Simulation summary

With DFT (r2SCAN), we obtain for a Ga atom (with a share of the trapped electrons; neighbours O at 1.90, 1.91 and 1.95 Å; nearest metal In at 2.73 Å; 2.55 Å from the defect) at an O vacancy holding one H (charge -1; as H on metal; the missing O was bonded to 3 Ga; nearest metals Ga at 1.9 Å, Ga at 2.4 Å, Ga at 2.5 Å, Ga at 2.7 Å and Zn at 3.4 Å) in a-InGaZnO4 cooled at a rate of 3 × 10¹² K/s (remark: not checked against measurements; a learned potential made the glass; it may ionize in a larger cell; metals trap two of the electrons, and in HSE06 such forms are almost never as stable as charge +1; without the cell's charged background, about 0.2 eV higher per unit of positive charge; with the core hole its sign may differ) a ΔEB(Ga 1s, initial state) with respect to the pristine-film Ga average of -0.09 eV and a Ga 1s BE shift (initial state only, same atom, defective minus pristine) of -0.15 eV. With r2SCAN+rVV10, we obtain for SiH4 adsorbed on amorphous SiO2 with 2.1 OSiMe3 and 2.1 OH per nm² (undissociated, 0.69 molecules/nm²) (remark: distant slab atoms move, so it may depend on the cell's size; one small patch, and a learned potential made the glass; the surface is metastable, as it has a lower form) a Bader net charge on the adsorbed molecule or its fragments of 0.02 e and a VL shift upon adsorption of -0.06 eV. Calculations on the exchange of a solute Cu atom with a neighboring Ru vacancy in hexagonal Ru in P63/mmc (d = 2.7 Å, Δ(x, y, z) = (1, 1, 0) in fractional coordinates) with DFT-PBEsol (remark: not checked against measurements) yield a saddle-point energy relative to the initial state of 1.23 eV. Calculations on a C atom (bonded to 3 H and Si; one of 3 alike) of intact adsorbed SiMe3(NMe2) on clean (-111)-oriented monoclinic HfO2 surface (adsorbed at an areal density of 0.76/nm²) with r2SCAN ΔSCF on r2SCAN+rVV10 geometries (remark: its lab check passed, but had no case like this) yield an EB(C 1s) (adsorbate-free surface E_vac = 0, calibrated to one experimental line) of 289.92 eV.